Simulation summary

HISS + transition-state theory with r2SCAN prefactors run on an O vacancy in amorphous InGaZnO4 of low density (5.53 g/cm³), mean over sites (remark: a learned potential made the glass; not checked against measurements) finished: lg(k/s⁻¹) of lowest-barrier vacancy hopping at 100 °C in charge state +2 = 2.4
HSE06 (relaxed in HSE06) + transition-state theory with r2SCAN prefactors run on interstitial N2 in an amorphous In–Ga–Zn oxide with atomic ratio In:Ga:Zn = 1:1:4, averaged over sites neighbouring voids (remark: a learned potential made the glass; not checked against measurements; a lower hop is often missed; one hop doesn't show how mobile it is) finished: log₁₀(k/s⁻¹) of the lowest-barrier N2 migration hop at 100 °C, q = 0 = -12.0, log₁₀(k/s⁻¹) of the lowest-barrier N2 migration hop at 250 °C, q = 0 = -5.0, log₁₀(k/s⁻¹) of the lowest-barrier N2 migration hop at 400 °C, q = 0 = -1.1
HISS + transition-state theory with r2SCAN prefactors run on oxygen vacancy in amorphous indium–gallium–tin oxide (In:Ga:Sn atomic ratio 4:1:1), averaged across sites (remark: a learned potential made the glass; not checked against measurements; leaves out hops that are too fast for the theory, which lowers the mean) finished: lg(k/s⁻¹) of lowest-barrier vacancy hopping at 100 °C in charge state +2 = 1.5, lg(k/s⁻¹) of lowest-barrier vacancy hopping at 250 °C in charge state +2 = 4.8, lg(k/s⁻¹) of lowest-barrier vacancy hopping at 400 °C in charge state +2 = 6.7
DD-PBE0 + transition-state theory with r2SCAN prefactors run on F-doped amorphous In-Ga-O (one F_O, In:Ga = 1:2), averaged across sites (remark: a learned potential made the glass; not checked against measurements; a lower hop is often missed; one hop doesn't show how mobile it is) finished: log10(rate/s⁻¹) of the lowest-barrier F hop to a new site, q = +1, T = 100 °C = -10.4, log10(rate/s⁻¹) of the lowest-barrier F hop to a new site, q = +1, T = 250 °C = -3.6, log10(rate/s⁻¹) of the lowest-barrier F hop to a new site, q = +1, T = 400 °C = 0.1
DD-PBE0 + transition-state theory with r2SCAN prefactors run on O vacancy holding one H in amorphous In-Sb oxide (In:Sb = 5:1), averaged across sites (remark: a learned potential made the glass; not checked against measurements; in r2SCAN it would probably ionise first at some sites) finished: base-10 logarithm of the transition-state-theory rate (per second) for metal-bound H to hydroxyl conversion over the lowest barrier, q = +1, 100 °C = 1.6, base-10 logarithm of the transition-state-theory rate (per second) for metal-bound H to hydroxyl conversion over the lowest barrier, q = +1, 250 °C = 4.8, base-10 logarithm of the transition-state-theory rate (per second) for metal-bound H to hydroxyl conversion over the lowest barrier, q = +1, 400 °C = 6.6